Calculated properties

We ran r2SCAN on Si7Ge (P-43m) (+2.4% isotropic strain within the (001) plane) and found that its ρ_calc is 2.659 g cm⁻³, its nearest-neighbor distance averaged over all atoms is 2.387 Å, its minimum first-shell distance around Ge is 2.415 Å, its longest Ge–neighbour distance in the first coordination sphere is 2.415 Å and its lattice strain Δd/d_0 of the (001) planes is -1.757 %. We ran PBE on RhW (Pm-3m) (lattice fixed to that of WMo) and found that its N(E) within ~0.2 eV of E_F is 1.815 states/eV per atom, its mean Fermi speed is 3.747 10⁵ m/s, its elastic constant C11 is 5.24 GPa, its elastic constant C12 is 343.5 GPa and its elastic constant C44 is 58.88 GPa. When Li2NbBiO6 (R-3) (+4.5% biaxial strain in the (0001) plane) is calculated with PBE, the strain energy is 23.36 meV/atom and the mean biaxial stress (tension positive) is 6.559 GPa. We ran PBE0 on MnRbCsCl4 (I4mm) ((001)-layered antiferromagnetic order) and found that its maximum spin magnetic moment on a single atom is 4.596 μB. When an isolated sheet of GaBCO is calculated with PBE (remark: without LO-TO splitting), the highest Γ-point phonon frequency is 978 cm-1. When MoWS2Se2 (Pm) (+1.5% isotropic strain within the (001) plane) is calculated with PBE+D3(BJ), the unit cell dimension a is 5.651 Å, the b-axis length is 3.265 Å, the c lattice constant is 12.47 Å, the ρ_calc is 7.329 g cm⁻³, the nearest-neighbor distance averaged over all atoms is 2.455 Å and the minimum first-shell distance around Mo is 2.405 Å. We ran PBE on GaAlSb2 (Cm) (+0.8% uniaxial strain along [001]) and found that its hole conductivity effective mass (directional harmonic mean) is 0.132 mₑ. When Ga2SeS (R3m) is calculated with PBE+D3(BJ), the theoretical smallest direct gap is 1.139 eV.